Simulation summary

LDA predicts that GaMn₃ (0001) (#194) (6.1-Å-thick slab) has an E_surf of 2.18 J m⁻². r²SCAN predicts that CuFe₃ (#221) has a net magnetic moment μ of 2.00 Bohr magnetons per atom.